DFT results

the reaction Ru(EtCp)(dmpd)* → Ru(EtCp)* + dmpd* on Ru(10-15) precovered with 1.2 (EtCp) per nm² (1.69 nm² cell, dmpd: 2,4-dimethylpentadienyl) was studied in r²SCAN+rVV10//rev-vdW-DF2 (remark: the same calculation in rev-vdW-DF2 missed its lab check on clean surfaces' barriers; the clean surface was searched harder than the layer), where its energy of the transition state less that on the clean surface, both relative to the gas equals 0.31 eV. the reaction chd* → cyclo[CH2CHCHCHCHCH]* + H* on Mo(110) precovered with 2.3 (EtCp) per nm² (1.75 nm² cell, chd: 1,3-cyclohexadiene) was studied in rev-vdW-DF2 (remark: this method missed its lab check on clean surfaces' barriers; the clean surface's cell may differ in width), where its energy of the transition state less that on the clean surface, both relative to the gas equals 1.48 eV. Within optB88-vdW//rev-vdW-DF2, *N2O → *NO + *N on Rh(111) predosed with oxygen to 9.9 atoms nm⁻² (1.01 nm² cell) (remark: the same calculation in rev-vdW-DF2 missed its lab check on clean surfaces' barriers; the barrier may be far too high, as the path may not begin at the reactant's lowest pose; the layer rearranges into a higher form than its reference, and a lower one may exist; the search may have missed a lower arrangement of the layer; the saddle is mainly another motion than the bond's breaking; it binds differently on the clean surface) is found to have an energy of the transition state less that on the clean surface, both relative to the gas of 1.61 eV. the reaction Ir(C2H4)2(Cp)* → Ir(C2H4)(Cp)* + C2H4* on Ir(211) precovered with 5.5 H per nm² (1.82 nm² cell) was studied in rev-vdW-DF2 (remark: this method missed its lab check on clean surfaces' barriers; the clean surface was searched harder than the layer; the clean surface's value is doubtful), where its energy of the transition state less that on the clean surface, both relative to the gas equals 1.90 eV.